DFT results

[HSE06] interstitial H near the interface of amorphous Al2O3 on ZnO(11-20), site in a-Al₂O₃ at 2.7 Å from interface no. 1, bound to 1 O in the +1 state and to 2 Al in the -1 state (remark: one site in one model; one charge is only metastable; not converged with the cell's size; this method missed its lab check): thermodynamic charge transition level ε(+1/0) referenced to the ZnO valence band maximum = 6.29 eV, trap depth below the ZnO conduction band edge, +1/0 transition = -3.77 eV, defect level (+1/0) above EV of a-Al₂O₃ = 6.19 eV, energy from the +1/0 transition level up to the amorphous Al₂O₃ CBM = -0.76 eV, thermodynamic charge transition level ε(+1/-1) referenced to the ZnO valence band maximum = 3.75 eV, trap depth below the ZnO conduction band edge, +1/-1 transition = -1.23 eV
[DD-PBE0 on HSE06 geometries] wurtzite AlN, pair made of an Al vacancy and a S-for-N substitution, charge state -1, total spin 1/2, approximate point group C1: total spin population on the Al atoms = 0.02 electrons, total spin population on the N atoms = 0.94 electrons, total spin population on the S atoms = 0.04 electrons
[HSE06] beta-Si₃N₄ (space group P6₃/m), Hg-for-Si substitution, charge -3, spin 1/2, about Cs symmetry, nucleus: N with 3 Si at 1.72 to 1.77 Å, 3.09 Å from the atom with the most spin, mean of 2 alike (remark: this charge is never the stable one): smallest-magnitude principal value of the ¹⁴N hyperfine tensor = 1.77 MHz, principal component of A(¹⁴N) with the second-largest magnitude = 1.84 MHz, largest-magnitude principal value of the ¹⁴N hyperfine tensor = 4.43 MHz, core contribution to A_iso(¹⁴N) = -0.71 MHz
[LDA] non-polar orthorhombic (Pbcn) HfO2 with N on 1.56% of the anion sites and H on 1.56% of the anion sites, supercell of Hf₃₂O₆₂NH, σij = 0 for all components (remark: not checked against measurements): relative energy with respect to the ferroelectric Pca2_1 phase = 135.8 meV per formula unit
[harmonic transition-state theory on optB88-vdW//rev-vdW-DF2] the reaction SiH2I2* → SiH2I* + I* on Si-terminated Mo3Si(110) precovered with 3.7 N(CH3)2 per nm², 1.35 nm² cell (remark: the same calculation in rev-vdW-DF2 missed its lab check on clean surfaces' barriers; the layer rearranges into a higher form than its reference, and a lower one may exist; the search may have missed a lower arrangement of the layer): base-10 logarithm of the forward reaction rate constant in s⁻¹ at 200 °C = 11.4, base-10 logarithm of the forward reaction rate constant in s⁻¹ at 300 °C = 11.6, base-10 logarithm of the forward reaction rate constant in s⁻¹ at 400 °C = 11.7, base-10 logarithm of the per-site reverse rate constant in s⁻¹ at 300 °C and unit coverages = 5.7
[r²SCAN] Si vacancy near the interface of HfO₂/SiO₂ on Si (001), depth 7.2 Å into Si measured from interface 1, the upper Si(001) face facing SiO₂, site bonded to 4 Si, Fermi energy at the Si VBM, μ_Si referenced to Si (remark: one site in one model; the defect moves or rebonds away from this site; not checked against measurements): ΔEf, charge state -1 = 4.32 eV
[LAK on r²SCAN geometries] amorphous In-Ga oxide (In:Ga = 3:1), In atom (bonded to 5 O; 3.51 Å from the defect) at an O vacancy holding two H (charge +2; as one H on metal and a hydroxyl; the missing O was bonded to 2 In and 2 Ga; nearest metals Ga at 1.8 Å, In at 2.4 Å, Ga at 2.4 Å, In at 2.4 Å and Ga at 3.4 Å) (remark: such values missed their lab check, which had only other elements; a learned potential made the glass): nuclear quadrupole interaction constant C_Q(¹¹⁵In) = -240 MHz
[r²SCAN] a-GaZnO (Ga:Zn = 1:5), Zn atom (bonded to 3 O and 1 H; to 4 O without the defect; 1.67 Å from the defect) at interstitial H (charge -1; as H on metal; nearest metals Zn at 1.6 Å, Zn at 1.7 Å, Ga at 3.3 Å, Zn at 3.4 Å and Zn at 3.5 Å) (remark: not checked against measurements; a learned potential made the glass; usually not the lowest form at this charge; includes a lasting rearrangement of the glass; without the cell's charged background, about 0.2 eV higher per unit of positive charge; with the core hole its sign may differ): ΔEB(Zn 1s, initial state) with respect to the pristine-film Zn average = 0.81 eV, initial-state Zn 1s core-level binding energy shift relative to the same atom in the defect-free structure = 0.51 eV